Simulation summary

At the hybrid DFT (HSE06) level, triclinic dimagnesium titanate (P-1) shows a computed bandgap energy of 4.33 eV. According to HSE06@PBE, monoclinic Cd₄Se₃Te (Cm) has a computed bandgap energy of 1.10 eV. According to DD-r2SCANH, monoclinic La₂TaNbO₈ (Cm) has a computed bandgap energy of 5.13 eV. According to DFT-LDA, cubic Ti₂MoAu (Fm-3m) has a computed bandgap energy of 0.00 eV. At the DFT (PBEsol) level, a (11-20)-oriented hexagonal Pt₂SnBi surface (P-6m2) (10.6 Å slab) shows a computed bandgap energy of 0.00 eV. At the hybrid DFT (HSE06) level, a (10-10)-oriented hexagonal cesium magnesium triiodide surface (P6₃/mmc) (14.1 Å slab) shows a computed bandgap energy of 4.38 eV. Experimentally, bulk CsMgI3 (CsNiCl3 type, P63/mmc) has a band gap of 4.8 eV (approximate value). According to HISS, a (11-20)-oriented trigonal RuRhCoAl surface (P3m1) (4.1 Å slab) has a computed bandgap energy of 0.00 eV. At the vdW-DF3-opt1 level, a (10-10)-oriented trigonal Rh₂Au₃Zn₄ surface (P-3m1) (3.7 Å slab) shows a computed bandgap energy of 0.00 eV. At the hybrid DFT (HSE06) level, the (11-20) surface of Ti4GaC2As (P-6m2) (4.6 Å film) shows a computed bandgap energy of 0.00 eV. At the DFT (r2SCAN) level, tetragonal CoPt₃ (I4/mmm) shows a computed bandgap energy of 0.00 eV. At the hybrid DFT (HSE06) level, a (001)-oriented orthorhombic TaCo₂B₄ surface (Immm) (18.5 Å slab) shows a computed bandgap energy of 0.00 eV. At the DFT (PBEsol) level, the (100) surface of La2Rh2Pd (Immm) (6.9 Å film) shows a computed bandgap energy of 0.00 eV. According to DFT (r2SCAN), a (001)-oriented orthorhombic CaNiGa₂ surface (Cmcm) (6.9 Å slab) has a computed bandgap energy of 0.00 eV. At the hybrid DFT (HSE06) level, trigonal Zr₄CSb₂As (P-3m1) shows a computed bandgap energy of 0.00 eV. According to HISS, a (10-10) film of MgZrAl (about 14 Å thick (on the ordered crystal's own axes), with In for the outermost Al) has a computed bandgap energy of 0.00 eV. At the HSEsol level, the (001) surface of Mn3Ni2 (P4/mmm) (7.6 Å film) shows a computed bandgap energy of 0.00 eV.